DFT results

With r2SCAN, we obtain for InPd3Mg2La3 in Amm2, no. 38 an elastic constant C44 of 24.4 GPa, an elastic constant C55 of 30.1 GPa and an elastic constant C66 of 33.0 GPa.

With r2SCAN, we obtain for Zr2Co2Zn3 in C2/m a net spin moment of 0.00 μB per atom.